DFT results

rev-vdW-DF2 gives TiSi (space group Cmcm) a calculated band gap of 0.00 eV. As measured, TiSi (Pnma) has a band gap of 0 eV (metallic, no gap).
r2SCAN+D4 predicts that Mg5AsP7 (space group Cm, No. 8) has a calculated band gap of 0.74 eV.
HSE06 gives HfNb3 (space group P4/mmm) a calculated band gap of 0.00 eV.
PBE0 gives Cd2Hg3S2Te3 (space group R3m, No. 160) a calculated band gap of 0.39 eV.